Task: estimate the GGA-PBE result for B1 TaC (4 GPa).
Answer: DOS within ~0.2 eV of E$_{F}$ 0.304 states/eV per atom and mean magnitude of the group velocity on the Fermi surface 9.812 10⁵ m/s